Computed values

(0001) face of beta-Si3N4 bearing 6.0 NH2 and 6.0 NH species per square nanometre, N atom (in Cl3H3MoN2; bonded to 2 H and N; accepting an H bond from N, donating an H bond to Cl) of the adsorbed product of the step N-MoCl4* + N2H4 → N-MoCl3(NHNH2)* + HCl (earlier: MoCl5 binds at N-H and loses Cl as HCl), areal coverage of 0.67 per square nanometer by r2SCAN on r2SCAN+rVV10 geometries (remark: the product may have lower forms) → Bader charge of N (ground state) -0.80 e, Bader charge of N (with the core hole, counting its charge) -0.94 e, adsorbate's gain of Bader electrons with the core hole (which overstates the charge transfer) 0.21
w-AlN, Zr substitutional on Al (Zr_Al), charge state +1 by r2SCAN → Bader charge of N (mean over 3 atoms 2.0 Å from the defect's centre) -2.18 e, Bader charge of N (one atom 2.1 Å from the defect's centre) -2.20 e, Bader charge of N (one atom 2.9 Å from the defect's centre) -2.39 e, Bader charge of Al (mean over 3 atoms 3.1 Å from the defect's centre) 2.40 e, Bader charge of Al (mean over 7 atoms 3.2 Å from the defect's centre) 2.40 e, Bader charge of Al (one atom 4.9 Å from the defect's centre) 2.40 e
SiO2(101) (α-cristobalite, single SiOH: 4.9 nm⁻²), N atom (in C6H17HfN2O; bonded to 2 C and Hf; one of 2 alike) of the adsorbed product of the step O-Hf(NEtMe)3* + H2O → O-Hf(NEtMe)2(OH)* + HNEtMe (earlier: Hf(NEtMe)4 binds at O-H and loses NEtMe as HNEtMe), areal coverage of 0.61 per square nanometer by r2SCAN on r2SCAN+rVV10 geometries (remark: the product may have lower forms) → Bader charge of N (ground state) -1.28 e, Bader charge of N (with the core hole, counting its charge) -1.20 e, adsorbate's gain of Bader electrons with the core hole (which overstates the charge transfer) 0.11, range of the initial-state N 1s shifts over the like atoms (highest less lowest) 0.22 eV
wurtzite GaN, vacancy–Al complex (V_Ga–Al_Ga), charge -3, atom: N with 1 Al at 1.79 Å and 2 Ga at 1.85 Å, 1.8 Å from the defect by r2SCAN → Bader charge of N (ground state) -1.82 e, change in the Bader charge of N (from the perfect crystal) -0.21 e